Simulation summary

| Crystal | Case | Functional | Remark | Result |
|---|---|---|---|---|
| reaction MoCp(CO)2(NO)* → Mo(cyclo[CCHCHCHCH])(CO)2(NO)* + H* on Mo(110) | - | r²SCAN+rVV10//rev-vdW-DF2 | this method puts whole depositions too far uphill; a ligand is bound by another atom than usual | reaction energy at infinite separation of the adsorbed species -0.36 eV |
| Cu$_2$O(100) slab with 5.6 bridge-bonded OH per nm² (native Cu oxide model) | reaction C2H3O2* + H2 → AcOH + H* at a full inhibitor layer of acetic acid (bound by AcOH + OH* → C2H3O2* + H2O; 5.6 per nm²), 1.43 nm² of surface per supercell | HSE06-D3(BJ)//r²SCAN+rVV10 | r2SCAN+rVV10 missed its lab check on layers' densities and losses; the reference surface relaxed to a lower form | overall reaction energy, separated reactants to separated products 0.44 eV |
| (001)-oriented silicon with an otherwise bare 2×1 surface and rebonded SB step edges | reaction CH3* + H* → CH4(g) (recombinative desorption) at two neighbouring rebonded atoms at a step's foot (Si-CH3 and Si-H), slab model with a 4.73 nm² lateral cell | HSE06-D3(BJ)//r²SCAN+rVV10 | not checked against measurements; a structure isn't fully relaxed; its electronic state is in doubt; other bonds change too; the steps were kept buckled, though a level form with spins is lower in some methods | net reaction energy to the desorbed, separated products 2.01 eV; reaction energy, final state = products on the surface before desorption 1.78 eV |
| loss of one I atom from adsorbed CH$_3$I to the N/Ti-terminated TiN(100) surface, leaving CH$_3$* and I* | - | r²SCAN+rVV10//rev-vdW-DF2 | not checked against measurements | reaction energy at infinite separation of the adsorbed species -1.76 eV |
| the reaction Si3H8* + Br* → SiH3SiH2SiH2* + HBr* on Si-terminated C49-TiSi2(021) (axes a < c < b) | - | rev-vdW-DF2 | not checked against measurements; an adsorbate has partly split | reaction energy at infinite separation of the adsorbed species 1.00 eV |
| loss of one O atom from adsorbed CO$_2$ to the Al/Rh-terminated RhAl(110) surface, leaving CO* and O* | - | rev-vdW-DF2 | not checked against measurements | reaction energy at infinite separation of the adsorbed species -1.19 eV |
| dissociation step *CCHCO → *CHC + *CO on the (111) facet of Rh | - | optB88-vdW//rev-vdW-DF2 | not checked against measurements | reaction energy at infinite separation of the adsorbed species -0.57 eV |
| amorphous HfO$_2$ with 6.7 OH per 100 Å² of surface | reaction O-H* + MoF6 → O-MoF5* + HF (with that O pulled off the surface), 1.19 nm² of surface per supercell | rev-vdW-DF2//r²SCAN+rVV10 | not checked against measurements; one patch of a glass that a learned potential made; other bonds change too | reaction energy from the separated reactants to the adsorbed products -1.76 eV; overall reaction energy, separated reactants to separated products -1.06 eV; E$_{des}$ of the gaseous product 0.70 eV |
| amorphous SiO$_2$ with 4.1×10¹⁴ OH/cm² | reaction O-SiH(NMe2)2* → O-SiH2(NMe2)* + MeN=CH2 (β-hydride elimination; following O-H* + SiH(NMe2)3 → O-SiH(NMe2)2* + HNMe2; the grafted Si is bonded to one O of the surface), slab model with a 1.45 nm² lateral cell | rev-vdW-DF2//r²SCAN+rVV10 | not checked against measurements; one patch of a glass that a learned potential made | net reaction energy to the desorbed, separated products 2.20 eV; best-site reaction energy, products separated 1.94 eV; reaction energy, final state = products on the surface before desorption 1.45 eV; desorption energy of the gas-phase product 0.75 eV |
| reaction Ru(cymene)(chd)* → Ru(cyclo[CH2CHCHCHCHCH])(cymene)* + H* on Ru(10-15) | chd: 1,3-cyclohexadiene, cymene: p-cymene | rev-vdW-DF2 | this method puts whole depositions too far uphill | reaction energy at infinite separation of the adsorbed species -0.57 eV |
| the reaction SiICH2CHCH2* → SiCH2CHCH2* + I* on Ni-terminated δ-Ni2Si(100) (axes b < a < c) | - | RPBE//rev-vdW-DF2 | not checked against measurements | reaction energy at infinite separation of the adsorbed species -0.58 eV |
| detachment of acac from SiH in SiHOC(CH$_3$)(CHC(CH$_3$)(O))* on Ni(111), with both fragments remaining adsorbed | acac: acetylacetonate | r²SCAN+rVV10//rev-vdW-DF2 | not checked against measurements | reaction energy at infinite separation of the adsorbed species 0.28 eV |
| InGaZnO$_4$ in non-crystalline form | reaction In-O + H2O → In-OH + H-O of one molecule with one In-O bond, mean value for 3 representative bonds | r²SCAN on r²SCAN+rVV10 geometries | the same calculation in r2SCAN+rVV10 missed its lab check on reaction energies; a learned potential made the glass; the search is unsure in glasses with a metal; at some sites the attacked bond doesn't fully break; at some sites the search may have missed a lower form | reaction energy ΔE referenced to the isolated molecule and the bare glass, negative if favorable 0.99 eV |
| decomposition of surface-bound O$_2$ to 2 surface-bound oxygen atoms on the Cu(111) facet | - | r²SCAN+rVV10//rev-vdW-DF2 | not checked against measurements | reaction energy at infinite separation of the adsorbed species -2.81 eV |
| reaction Ir(C2H4)2(acac)* → Ir(CH3C(O)CC(CH3)O)(C2H4)2* + H* on Ir(211) | acac: acetylacetonate | RPBE//rev-vdW-DF2 | this method puts whole depositions too far uphill | reaction energy at infinite separation of the adsorbed species -1.42 eV |
| clean Ge(001)-(2×1) apart from the reaction site | reaction H* + H* → H2(g) (recombinative desorption) at the two atoms of one dimer (Ge-H and Si-H), slab model with a 2.56 nm² lateral cell | HSE06-D3(BJ)//r²SCAN+rVV10 | not checked against measurements; other bonds change too; the surface rearranged as it relaxed | net reaction energy to the desorbed, separated products 1.53 eV; reaction energy, final state = products on the surface before desorption 1.44 eV; desorption energy of the gas-phase product 0.09 eV |